Al3BiSb2O6 (C2/m) by MACE-MPA-0 (machine-learned potential) → compression modulus 146 GPa
YCuOTe (P4/nmm) by HISS → compression modulus 81 GPa
Zr₂Pd₂LiAg (Amm2, no. 38) by HSE06 → compression modulus 116 GPa
Ag₂PbSeTe₂ (Cmc2₁, no. 36) by PBEsol → compression modulus 45 GPa
NbRh₃In₂ (P4/mmm, no. 123) by PBEsol → compression modulus 191 GPa
Sr₂SnSe₃ (P3̄m1, no. 164) by PBEsol → compression modulus 48 GPa
Li₂Tl₂STe₃ (C2, no. 5) by MACE-MPA-0 (machine-learned potential) → compression modulus 24 GPa
CaScSb (P4/nmm) by HSE06 → compression modulus 52 GPa